DFT results

Task: estimate the DFT-PBEsol result for P3Sc7 (space group P6_3mc).
Answer: mean linear thermal expansion at 300 K in the full quasi-harmonic approximation by PBEsol 14.8 10⁻⁶/K and share of the other modes' expansion at 300 K that stiffening modes cancel, by PBEsol 0.0 %

Task: estimate the DFT-PBEsol result for LaOs4Sb12 (space group Im-3).
Answer: mean linear thermal expansion at 300 K in the full quasi-harmonic approximation by PBEsol 8.6 10⁻⁶/K and share of the positive part of the expansion at 300 K that modes with a negative Grüneisen parameter cancel, by PBEsol 0.0 %

Q: What does DFT-PBEsol give for Rh9Ti (space group P4/m)?
A: The mean linear thermal expansion at 300 K in the full quasi-harmonic approximation by PBEsol is 8.7 10⁻⁶/K, the share of the other modes' expansion at 300 K that stiffening modes cancel, by PBEsol is 0.0 % and the mismatch with 8 × 10⁻⁶/K of the mean linear thermal expansion from 300 to 1000 K by PBEsol is 0.9 10⁻⁶/K.

Q: What does PBEsol, fully quasi-harmonic give for rock-salt SY (space group Fm-3m)?
A: The mean linear thermal expansion at 300 K in the full quasi-harmonic approximation by PBEsol is 11.7 10⁻⁶/K.